First-principles data

| Compound | System | Functional | Remark | Result |
|---|---|---|---|---|
| (Dy + Ta)-doped rutile TiO2 (16-f.u. cell, Ti sites substituted with 1 Dy and 1 Ta) | lowest arrangement found, stress-free, space group Cm, the ideal rutile cell's axes a ≤ b | PBEsol | not checked against measurements; the rutile cell can't hold a distortion that may lower it; functionals disagree on how polar it is; undoped rutile TiO2 comes out much too soft; includes local shifts around the defects | polar displacement parallel to a averaged over titanium sites 0.002 Å; polar displacement parallel to b averaged over titanium sites 0.002 Å; mean polar off-centring of titanium along the c axis 0.073 Å; ionic dipole moment per unit volume from formal charges 13.5 μC/cm² |
| perovskite-type CaTiO3 in which lanthanum replaces 1 of the calcium atoms and scandium replaces 1 of the titanium atoms in 8 formula units | one quasi-random cell, stress-free, space group P1, pseudocubic axes a ≤ b ≤ c | PBEsol | not checked against measurements; the perovskite cell's tilts and polarity may come from its cation order; functionals disagree on how polar it is; includes local shifts around the defects | polar displacement parallel to a averaged over titanium sites 0.010 Å; polar displacement parallel to b averaged over titanium sites 0.052 Å; mean polar off-centring of titanium along the c axis 0.023 Å |
| rutile TiO2 with 1 Sb for Ti and 1 N for O in 16 formula units | lowest arrangement found, stress-free, space group Fmm2, the ideal rutile cell's axes a ≤ b | LDA | not checked against measurements; functionals disagree on whether it's polar; undoped rutile TiO2 comes out much too soft; includes local shifts around the defects | polar displacement parallel to a averaged over titanium sites 0.009 Å; polar displacement parallel to b averaged over titanium sites 0.009 Å; mean polar off-centring of titanium along the c axis 0.000 Å |
| anatase TiO2 with 1 Dy for Ti and 1 interstitial H in 16 formula units | lowest arrangement found, stress-free, space group Pm, the ideal anatase cell's axes a ≤ b | PBEsol | not checked against measurements; functionals disagree on whether it's polar; includes local shifts around the defects | polar displacement parallel to a averaged over titanium sites 0.000 Å; polar displacement parallel to b averaged over titanium sites 0.003 Å; mean polar off-centring of titanium along the c axis 0.003 Å; ionic dipole moment per unit volume from formal charges 0.8 μC/cm² |
| perovskite-type BaTiO3 in which neodymium replaces 6 of the barium atoms and aluminum replaces 6 of the titanium atoms in 8 formula units | one quasi-random cell, stress-free, space group Ama2, pseudocubic axes a ≤ b ≤ c | r²SCAN+rVV10 | not checked against measurements; includes local shifts around the defects | polar displacement parallel to a averaged over titanium sites 0.000 Å; polar displacement parallel to b averaged over titanium sites 0.018 Å; mean polar off-centring of titanium along the c axis 0.018 Å; ionic dipole moment per unit volume from formal charges 1.0 μC/cm² |
| anatase TiO2 with 2 W for Ti and 1 Ti vacancy in 16 formula units | lowest arrangement found, stress-free, space group C2, the ideal anatase cell's axes a ≤ b | r²SCAN+rVV10 | not checked against measurements; includes local shifts around the defects | polar displacement parallel to a averaged over titanium sites 0.008 Å; polar displacement parallel to b averaged over titanium sites 0.008 Å; mean polar off-centring of titanium along the c axis 0.000 Å; ionic dipole moment per unit volume from formal charges 2.7 μC/cm² |